Calculated properties

formula; space group; theory; result
TiFe3; P4/mmm; r2SCAN; formation energy -0.1 eV atom⁻¹
BaEr2ZnO5; Pnma; r²SCAN shifted to the HSE06 gap; "long-wavelength limit of the optical refractive index n_∞ 1.98; high-frequency dielectric constant 3.92; n at 589 nm 2.01; long-wavelength birefringence 0.015; refractive-index anisotropy at 589 nm 0.016; reciprocal dispersive power 44"
CsAgPb2Cl6; P1; r²SCAN+rVV10; "number of electrons in occupied 6p states per Pb atom 1.3; number of electrons in occupied 3p states per Cl atom 5.5; band center ε_3p − E_VBM of occupied Cl states -2.36 eV"
Y8CuGe5; I-4; r2SCAN; "Y 4d projected DOS at the Fermi level (states/eV per Y atom) 0.56; Cu 3d projected DOS at the Fermi level (states/eV per Cu atom) 0.041; Ge 4s projected DOS at the Fermi level (states/eV per Ge atom) 0.011; Ge 4p projected DOS at the Fermi level (states/eV per Ge atom) 0.11"